crystal  symmetry  system  theory  remark  result
TaNb  Pmm2  -  PET-OMat-S (machine-learned potential)  -  shear modulus (Hill average) 19.20 GPa; Young's modulus (Hill average) 55.58 GPa; highest zone-centre vibration of the computed cell 194.7 cm⁻¹; energy relative to the Fd-3m order -1.721 meV/atom; Poisson's ratio (Hill average) 0.447; longitudinal speed of sound in a polycrystal 4.028 km/s
platinum palladium sulfide (Pt3PdS8)  R-3m, No. 166  -  rev-vdW-DF2  -  formation energy -0.4 eV per atom
chromium tin oxide (CrSn2O6)  P42/mnm, No. 136  -2.4% uniaxial strain along [110], other dimensions held  PBEsol  -  net magnetic moment 0.2 μB per atom
LiInGeSe4  I-4  -  PBEsol  -  formation energy -0.6 eV per atom
Ir-Ni-Cu compound Ir4NiCu  P3m1, No. 156  -  LDA  -  volume 13 Å³ per atom
potassium palladium cobalt sulfide (K2Pd2CoS4)  Fmmm, No. 69  spins alternating (100) planes  OFR2  -  largest spin moment on one atom 0.992 μB
lithium yttrium ruthenium oxide (LiY2RuO6)  P21/c, No. 14  -  HSE06  -  net magnetic moment 0.3 μB per atom
BaLaNSe  Pca21, No. 29  -  r²SCAN  -  formation energy -1.9 eV per atom
Si4CSn2Ge  P1  Cm order with 33% unlike pairs  optPBE-vdW  doubtful: it includes the strain energy of another functional's geometry  energy relative to the Cm order with 100% unlike pairs 6.000 meV/atom
Y-Ag-Sn compound YAgSn  P63mc, No. 186  +3.6% biaxial strain in the (0001) plane, other dimensions held  SevenNet-0 (machine-learned potential)  -  energy relative to the unstrained cell 30.93 meV/atom; mean in-plane stress, positive in tension 5.101 GPa
hafnium manganese gallium carbide (HfMnGaC)  P-6m2, No. 187  -  TM  doubtful: it includes the strain energy of another functional's geometry  formation energy -0.5 eV per atom
palladium selenide (Pd3Se4)  Fd-3m, No. 227  -  PBEsol  -  formation energy -0.3 eV per atom